Simulation summary

r²SCAN on HSE06 geometries run on zinc-blende GaAs, gallium-on-arsenic antisite complexed with an arsenic-on-gallium antisite, charge +1, spin 1/2, about Cs symmetry, nucleus: Ga with 4 As at 2.45 to 2.47 Å, 6.17 Å from the atom with the most spin, mean of 2 alike (remark: probably depends on the cell's size; sensitive to the k-mesh; the isotropic part lacks core polarization; in a test radical the isotropic part was over 25% off the all-electron value) finished: ⁶⁹Ga isotropic hyperfine coupling = 14.7 MHz, anisotropic part (A∥ − a_iso)/2 of the ⁶⁹Ga hyperfine interaction = 6.62 MHz
r²SCAN on HSE06 geometries run on hexagonal GaN, germanium-for-gallium substitution complexed with an iron-for-gallium substitution, charge 0, spin 2, about C1 symmetry, nucleus: Ga with 4 N at 1.94 to 1.95 Å, 3.22 Å from the atom with the most spin (remark: the isotropic part lacks core polarization; in a test radical the isotropic part was over 25% off the all-electron value) finished: ⁶⁹Ga isotropic hyperfine coupling = 7.66 MHz, anisotropic part (A∥ − a_iso)/2 of the ⁶⁹Ga hyperfine interaction = 0.56 MHz
HSE06 run on monoclinic Ga2O3, nitrogen-for-oxygen substitution complexed with an iron-for-gallium substitution, charge +1, spin 5/2, on the Ga site with 6 O at a mean 2.00 Å and the O site with 3 Ga at a mean 1.87 Å, about Cs symmetry, nucleus: Ga with 3 O at 1.83 to 1.86 Å and 1 N at 1.96 Å, 3.39 Å from the atom with the most spin, mean of 2 alike (remark: the isotropic part lacks core polarization) finished: ⁶⁹Ga isotropic hyperfine coupling = 2.81 MHz, anisotropic part (A∥ − a_iso)/2 of the ⁶⁹Ga hyperfine interaction = 0.56 MHz